In3As2N (Cmc21); LDA (remark: doubtful: it includes the strain energy of another functional's geometry); energy relative to the composition-weighted average of InN and InAs in their P63mc forms: 58.30 meV per atom